First-principles data

## magnesium germanium nitride (Cm, No. 8), interstitial Ge (Geᵢ), chemical potentials set by the host's decomposition products
r²SCAN with HSE06 band edges results
remark: further charges may be stable
formation energy with Fermi level at valence band top (charge +4): 1.25 eV
formation energy with Fermi level at valence band top (charge +3): 2.49 eV
formation energy with Fermi level at valence band top (charge +2): 3.05 eV
formation energy with Fermi level at valence band top (charge +1): 5.03 eV

## CaMnTeO6 (P-31c)
r²SCAN + SOC results
orbital moments (spins along [−0.04 0 1], Mn): -0.014 μB
orbital moments (spins along [1 0 0.01], Mn): -0.014 μB

## HoIrSi₃ (I4mm, No. 107), 193Ir nuclear gamma resonance (NGR) spectrum
r²SCAN results
quadrupole splitting (Ir): -1.46 mm/s
field gradient Vzz (Ir): -9.50 ×10²¹ V/m²
field gradient's asymmetry (Ir): 0.00

## CaCuGe (P6̄m2, No. 187)
r²SCAN results
daylight through a 10 nm film: 45 %

## La₂Co₃NiAs₄ (P4̄m2, No. 115)
r²SCAN + SOC results
magnetic anisotropy constant: -0.10 MJ/m³
magnetic anisotropy energy: -0.10 meV per magnetic atom

## Nd₂Cu(SO₄)₂(TeO₃)₂ (P1̄, No. 2), temp. 300 K
r²SCAN results
four phonon percent of heat carrying phonons scattering: 7
tunnelling percent of conductivity: 10

## Ba₂MgPt (P3m1, No. 156)
r²SCAN+rVV10 results
resistivity times mean free path along worst axis: 247 ×10⁻¹⁶ Ω m²
spin polarisation of current: 39 %

## Hf3CoN (Cmcm)
r²SCAN + SOC results
magnetic anisotropy constant: 0.32 MJ/m³
magnetic anisotropy energy: 0.16 meV per magnetic atom

## Ba2MgSi2O7 (P-421m), Mg on Ba's site, in the growth that favours it most
r²SCAN with HSE06 band edges results
formation energy with Fermi level in mid gap: 1.82 eV

## cobalt(III) phosphate (C222₁, No. 20)
r²SCAN+U results
rms displacement at 298 K (Co, a): 0.123 Å
rms displacement at 298 K (Co, b): 0.125 Å
rms displacement at 298 K (Co, c): 0.140 Å
rms displacement at 298 K (P, a): 0.129 Å
rms displacement at 298 K (P, b): 0.115 Å
rms displacement at 298 K (P, c): 0.129 Å

## I4/mmm Ba4Sb2O(101) on P-3m1 CaMg2Bi2(0001)
r²SCAN+rVV10 with HSE06 band edges results
remark: this method missed its lab check
valence offset (film less substrate): -0.70 eV

## Zn₄V₂O₉ (P2₁, No. 4), Cl atom occupying an O lattice site (Cl_O), Wyckoff site 2a, (x, y, z) = (0.01, 0.18, 0.08), atomic chemical potentials minimizing the defect formation energy
r²SCAN with HSE06 band edges results
remark: further charges may be stable
formation energy with Fermi level in mid gap: 0.65 eV

## Cr2RhWO8 (Cmmm)
r²SCAN+U shifted to the HSE06 gap results
direct absorption at 589 nm: 15 per μm

## Mg₆HgCd₂ (P6̄2m, No. 189)
r²SCAN results
field gradient Vzz (Hg): 22.2 ×10²¹ V/m²
field gradient's asymmetry (Hg): 0.00
quadrupole coupling size (Hg): 208 MHz
highest NQR line (Hg): 104 MHz

## V₃WIr₄ (Cmmm, No. 65)
r²SCAN + SOC results
magnetic anisotropy constant: 0.17 MJ/m³
magnetic anisotropy energy: 0.12 meV per magnetic atom

## CeIr₂B₂C (I4/mmm, No. 139)
r²SCAN results
field gradient Vzz (Ir): 47.5 ×10²¹ V/m²
field gradient's asymmetry (Ir): 0.01
quadrupole coupling size (Ir): 938 MHz
highest NQR line (Ir): 469 MHz
field gradient Vzz (B): -1.16 ×10²¹ V/m²

## K₂CdCr₂O₈·2H₂O (P1̄, No. 2), temp. 300 K
r²SCAN results
four phonon percent of heat carrying phonons scattering: 13
tunnelling percent of conductivity: 22

## Rb2Na2IrO4 (P21/c)
r²SCAN results
field gradient Vzz (Ir): 53.1 ×10²¹ V/m²
field gradient's asymmetry (Ir): 0.11
quadrupole coupling size (Ir): 1047 MHz
highest NQR line (Ir): 525 MHz

## MgHfN₂ (I4₁/amd, No. 141), O atom occupying a N lattice site (O_N), defect formation energy minimized over growth conditions
r²SCAN with HSE06 band edges results
remark: further charges may be stable
formation energy with Fermi level at valence band top (charge +1): -1.38 eV
formation energy with Fermi level at valence band top (charge 0): 0.40 eV

## a-Sb–Te (18 at.% Sb and 82 at.% Te)
r²SCAN with HSE06's shift results
computed Tauc gap: 0.788 eV

## Ta2FeB2 (Immm)
r²SCAN + SOC results
magnetic anisotropy constant: 0.93 MJ/m³
magnetic anisotropy energy: 0.32 meV per magnetic atom
magnetic anisotropy field: 5.5 T
magnetic hardness parameter: 2.53
bound on the energy product: 36 kJ/m³

## boron subphosphide (R3̄m, No. 166), S atom occupying a P lattice site (S_P)
HSE results
transition level above valence band (+1/0): 1.75 eV
transition level below conduction band (+1/0): 1.47 eV
transition level above valence band (0/-1): 2.88 eV
transition level below conduction band (0/-1): 0.34 eV

## La₂N₂S (C2/c, No. 15)
GW (G₀W₀@r²SCAN) results
computed least direct gap: 1.38 eV
computed band gap with spin-orbit coupling: 1.32 eV
computed least direct gap with spin-orbit coupling: 1.38 eV

## YFeSi (Pnma)
r²SCAN + SOC results
orbital moments (spins along b, Y): -0.003 μB
orbital moments (spins along b, Fe): 0.061 μB
orbital moments (spins along a, Y): -0.003 μB
orbital moments (spins along a, Fe): 0.062 μB